First-principles data

At the RPBE//rev-vdW-DF2 level, the reaction CH3C(CH)O* + O* → CH3C(C)O* + OH* on Co(0001) shows an activation barrier from reactants adsorbed at infinite separation of 1.32 eV.

According to DFT (r2SCAN), an O atom (bonded to 1 In, 2 Ga and 1 Zn; 3.78 Å from the defect) at an O vacancy (charge 0; the missing O was bonded to 2 In and 1 Zn; nearest metals In at 1.7 Å, Zn at 1.8 Å, In at 1.9 Å, In at 3.3 Å and Zn at 3.3 Å) in amorphous phase of In-Ga-Zn-O with 3:1:1 cation stoichiometry (remark: such values missed their lab check; a learned potential made the glass; it may ionize in a larger cell; includes a lasting rearrangement of the glass) has a ¹⁷O C_Q of -2.62 MHz and an EFG asymmetry parameter η of 0.51.

According to DFT (r2SCAN), a Ga atom (neighbours O at 1.77, 1.84 and 1.93 Å; nearest metal Ga at 2.82 Å; 1.97 Å from the defect) with the most spin in its sphere at an O vacancy (charge +1; the missing O was bonded to 1 In and 2 Ga; nearest metals Ga at 1.5 Å, Ga at 2.0 Å, In at 2.5 Å, Ga at 3.3 Å and Ga at 3.6 Å) in amorphous indium-gallium oxide (1:5 In:Ga) (remark: not checked against measurements; a learned potential made the glass; this method's Ga and In couplings were 30 to 70% too small in two measured radicals; the isotropic part lacks core polarization; this form is never the stable one in HSE06) has an isotropic hyperfine parameter for ⁶⁹Ga of 1236 MHz, a ⁶⁹Ga hyperfine tensor eigenvalue closest to zero of 1173 MHz, an intermediate-magnitude principal value of the ⁶⁹Ga hyperfine tensor of 1175 MHz and a largest-magnitude principal value of the ⁶⁹Ga hyperfine tensor of 1360 MHz.

At the r2SCAN+rVV10//rev-vdW-DF2 level, CH3 adsorbed on Co/Si-terminated CoSi(100) (remark: the same calculation in rev-vdW-DF2 missed its lab check; the slab's lower magnetic state isn't used) shows an adsorption energy ΔE_ads (exothermic negative) of -2.27 eV and an energy of formation from CH4(g) and H2(g) of 0.07 eV.

According to DFT (r2SCAN), interstitial Zn in a-SiOₓ with stoichiometry parameter x = 1.5 (charge 0, mean over cells) (remark: not checked against measurements; the glass is a bond-switching model) has a migration barrier over 10 Å from the lowest-energy site of 1.28 eV.

At the PBEsol ΔSCF on r2SCAN geometries level, Al-site Sn (Sn_Al) in aluminum nitride (charge -1, atom: Sn with 4 N at 2.16 to 2.68 Å, part of the defect) (remark: such values missed their lab check, which had only other elements) shows a Sn 3d core-level binding energy shift relative to substitutional Sn on the Al site in charge state +1 of -2.30 eV.

At the r2SCAN+rVV10 level, CF4 adsorbed on bare C54-TiSi2(001) (coverage 0.64 per nm², intact) (remark: the thin slab distorts; the surface is metastable, as it has a lower form) shows a shortest adsorbate–surface F–Ti distance of 2.42 angstrom and a largest C-F bond length change upon adsorption of 0.035 angstrom.

According to HSE06 at r2SCAN's lattice, a N antisite on the Ga site (N_Ga) in gallium nitride (charge +1, C3v symmetry, local vibrational mode: the 3rd highest of 5, mostly of atoms other than the defect's N, in a phonon gap) (remark: its lab check passed, but had no case like this) has a harmonic frequency ω of 452 1/cm.